r2SCAN+rVV10 with HSE06 band edges predicts that a ferroelectric orthorhombic HfO2(110)/orthorhombic LiB3O5(100) stack has a ΔEv (HfO2 relative to LiB3O5) of 0.45 eV and a ΔEc (HfO2 relative to LiB3O5) of -1.92 eV. DFT-r2SCAN gives a film of ZrAl3 on InGaP2(110) a γ_int of 0.87 J/m². r2SCAN with HSE06 band edges predicts that a film of CoSn2 on 6H-SiC(0001) (remark: this method failed its lab check) has an electron Schottky barrier of 1.31 eV and a hole Schottky barrier of 1.60 eV. r2SCAN+rVV10 gives a hexagonal BN(0001)/monoclinic CaGa4O7(20-1) stack a work of separation W_sep of 0.29 J/m², a smallest cross-interface atomic separation of 2.38 Å and an interfacial dipole shift of -0.99 eV. HSE06+SOC predicts that Ga0.5625Al0.4375N/Ga0.25Al0.75N, pseudomorphic on AlN(0001) (remark: this method failed a lab check: barrier for holes) has a ΔEv (Ga0.5625Al0.4375N relative to Ga0.25Al0.75N) of 0.350 eV. r2SCAN+rVV10 predicts that a hexagonal GaN(0001)A/hexagonal InGaO3(0001) stack has a work of separation W_sep of 2.64 J/m², a smallest cross-interface atomic separation of 1.79 Å and an interfacial dipole shift of -0.20 eV. DFT-r2SCAN predicts that W solute in Ti has a concentration derivative of the stacking fault energy of -23.674 mJ/m² per at.%, a SFE of the pure metal of 349.498 mJ/m² and a solute relaxation volume of -2.365 Å3. r2SCAN+rVV10 predicts that the TaN-terminated Ta2N(10−11)–Sn(100) interface has a work of separation W_sep of 1.88 J/m², a work of adhesion (lesser of the work of separation and twice the metal surface energy) of 1.19 J/m², a Young contact angle θY of 0 ° and an equilibrium interfacial distance d0 of 2.08 Å. r2SCAN+rVV10 with HSE06 band edges predicts that a rhombohedral CaMgC2O6(10-14)/hexagonal AlN(10-10) stack has a ΔEv (CaMgC2O6 relative to AlN) of -1.73 eV and a ΔEc (CaMgC2O6 relative to AlN) of -0.18 eV. DFT-r2SCAN gives crystalline Ti3ZrC4 on a HfO2 substrate (remark: a learned potential made the glass; this method failed its lab check) a Φm,eff of 4.548 eV. r2SCAN+rVV10 with HSE06 band edges gives hexagonal Zr(10-10) on a monoclinic HfZrO4(001) [ferroelectric hafnia (100)] substrate (remark: this method failed a lab check: a barrier's change between two metals on one substrate) an electron Schottky barrier of 1.19 eV and a hole Schottky barrier of 4.53 eV. DFT-HSE06 gives F-43m BAs(110) on F-43m BeS(110) (remark: this method missed its lab check) a ΔEc (BAs relative to BeS) of 0.16 eV.